Calculated properties

alpha-quartz SiO₂ (space group P3₂21, no. 154), native oxygen interstitial (Oᵢ), charge -1, spin 1/2, about C1 symmetry, nucleus: O with 2 Si at 1.69 to 1.80 Å, part of the defect, 1.98 Å from the atom with the most spin / DD-PBE0 on HSE06 geometries / ¹⁷O Fermi contact term: -22.1 MHz / ¹⁷O axial hyperfine parameter b with A∥ = a + 2b: -81.4 MHz / net unpaired spin inside the atomic Voronoi polyhedron: 0.463 electrons